Calculated properties

fluorine incorporated in place of oxygen in an amorphous oxide of In, Ga and Zn in the atomic ratio 3:2:1, O site with d(O–Ga) = 1.97 Å and d(O–In) = 2.12, 2.19, 2.22 Å in the defect-free cell, ε_F at CBM, μ = ½E(F2) and ½E(O2) by DD-PBE0 (remark: a learned potential made the glass; not checked against measurements; one site in one model) => energy of formation for charge state +1 -0.74 eV, energy of formation for charge state -1 1.39 eV
nitrogen substituting for oxygen in amorphous indium zinc oxide with In:Zn = 2:1, replacing O that was bonded to In at 2.10, 2.18, 2.26 and 2.26 Å, Fermi energy at the conduction band edge, with respect to ½N2 and ½O2 by DFT (r2SCAN) (remark: a learned potential made the glass; not checked against measurements, and a related check on crystals missed; one site in one model) => energy of formation for charge state +1 4.56 eV, energy of formation for charge state -1 4.71 eV
hexagonal TiB2 (space group P6/mmm, hexagonal), neutral Va_Ti center by RPBE on r²SCAN geometries (remark: not checked against measurements; may not be converged with the cell's size) => E_form vs. elemental bulk Ti 4.92 eV
adsorbed Co(CH2CHCH2)(CO)2 on Co(0001) by r²SCAN+rVV10//rev-vdW-DF2 (remark: the same calculation in rev-vdW-DF2 missed its lab check; its magnetic state may differ from rev-vdW-DF2's) => ΔE_form (ref. Co(s), CH4(g), H2O(g), H2(g)) 5.93 eV
adsorbed CH3CH2C(O)CHCHCCHCH on Mo(110) by RPBE//rev-vdW-DF2 (remark: the same calculation in rev-vdW-DF2 missed its lab check) => formation energy w.r.t. CH4(g) + H2O(g) + H2(g) 7.86 eV
CH2CC adsorbed on Si-terminated MnP-type RhSi(011) (axes b < a < c) by rev-vdW-DF2 (remark: this method missed its lab check) => formation energy with CH4(g) and H2(g) as reference states 4.68 eV
SiI* on Si-terminated TiSi2(021) (C49 phase, cell with a < c < b) by RPBE//rev-vdW-DF2 (remark: the same calculation in rev-vdW-DF2 missed its lab check) => formation energy w.r.t. SiH4(g) + HI(g) + H2(g) -1.13 eV
surface-bound cyclo-CH2CH2CHCHCH on Si-terminated, (210)-oriented TiSi (unit cell with b < c < a) by rev-vdW-DF2 (remark: this method missed its lab check) => formation energy with CH4(g) and H2(g) as reference states 4.63 eV
chemisorbed H atom on acac-modified Ru(10-15) (ligand density 1.8 nm⁻²), 1.69 nm² cell, acac: acetylacetonate by optB88-vdW//rev-vdW-DF2 (remark: the same calculation in rev-vdW-DF2 missed its lab check on clean surfaces) => ΔE_form, H2(g) reference -0.55 eV
chlorine substituting for oxygen in amorphous gallium zinc oxide with Ga:Zn = 2:1, O site, d(O–Ga) = 1.82, 1.84 Å and d(O–Zn) = 1.95 Å in the pristine structure, E_F = E_CBM, chemical potentials from ½Cl2 and ½O2 by DD-PBE0 (remark: a learned potential made the glass; not checked against measurements; one site in one model; includes a lasting rearrangement of the glass) => energy of formation for charge state +1 3.51 eV, energy of formation for charge state -1 3.29 eV
SiH(ads) on CoSi(100) with Co/Si termination by rev-vdW-DF2 (remark: this method missed its lab check) => formation energy with SiH4(g) and H2(g) as reference states -0.48 eV
CH3CH2CHC adsorbed on Al-terminated Al3Ti(110) by rev-vdW-DF2 (remark: this method missed its lab check) => formation energy with CH4(g) and H2(g) as reference states 3.42 eV
missing O atom near the interface of amorphous SiO2 with amorphous InGaZnO4, atomistic model 2, 3.2 Å from interface 1 in a-InGaZnO4, coordinated by 2 Ga and 1 Zn, E_F at the a-InGaZnO4 VBM, chemical potential referenced to O2 molecules by DFT (r2SCAN) (remark: one site in one model; not converged with the cell's size; not checked against measurements) => formation energy for a defect charge of +1 3.12 eV, formation energy for a defect charge of 0 4.23 eV
substitutional chlorine impurity (Cl_O) in amorphous InGaZnO4, O site with d(O–Zn) = 1.97 Å and d(O–In) = 2.06, 2.20, 2.21 Å in the defect-free cell, ε_F at CBM, μ = ½E(Cl2) and ½E(O2) by HSE06 (relaxed in HSE06) (remark: a learned potential made the glass; not checked against measurements; one site in one model) => energy of formation for charge state +1 2.07 eV, energy of formation for charge state -1 2.82 eV
CHC(C)CHCHC adsorbed on Si-terminated NiSi2(111) by optB88-vdW//rev-vdW-DF2 (remark: the same calculation in rev-vdW-DF2 missed its lab check; the surface itself rearranges) => formation energy with CH4(g) and H2(g) as reference states 8.75 eV
Ti(cyclo[CCHCHCHCH]) adsorbed on Al-terminated γ-TiAl(110) by RPBE//rev-vdW-DF2 (remark: the same calculation in rev-vdW-DF2 missed its lab check) => formation energy relative to Ti(s), CH4(g) and H2(g) 5.77 eV